DFT results

Crystal; Symmetry; System; Theory; EA [eV]; experiment
pyrite-type MgTe2; -; (110) face, outermost layer Te, subsurface Mg2Te2, from the bulk band edges; r2SCAN+rVV10; 3.99; -
ordered CuAlTe0.5S1.5; #5; (11-1) face, outermost layer Cu, subsurface 2 S, from the bulk band edges; r²SCAN; 4.01; -
Cu2GaBS4; #82; (101) face, outermost layer Cu, subsurface S, from the bulk band edges; r²SCAN; 3.06; -
InBF4; #62; (001) face, outermost layer F, subsurface F and In, from the bulk band edges; r²SCAN; 2.50; -
Eu3As2S8; #167; (01-12) face, outermost layer 2 S, subsurface Eu, from the bulk band edges; HSE06; 3.45; -
BN; #42; (010) face, outermost layer BN, subsurface BN, from the bulk band edges; HSE06; 1.69; BN (cubic, F-43m): electron affinity -0.3 eV
BaSnGeO5; #15; (110) face, outermost layer O, subsurface Ba, from the bulk band edges; HSE06; 4.14; -
In2O(PO4); P-1; (10-2) surface, ending in O over O and O, from the bulk band edges; r²SCAN; 3.95; -
Cu2ZnO4; #227; (311) face, outermost layer 3 O, subsurface O, from the bulk band edges; HSE06; 5.87; -
delafossite LuAgO2; #166; (01-12) face, outermost layer O, subsurface LuAg, from the bulk band edges; r²SCAN; 2.99; -
B2 BaS; -; (110) face, outermost layer BaS, subsurface BaS, from the bulk band edges; r2SCAN+rVV10; 2.36; BaS (cubic, Fm-3m): electron affinity 0.84 eV (800 K)
Ag2S2O7; #2; (001) face, outermost layer O, subsurface Ag, from the bulk band edges; r²SCAN; 3.71; -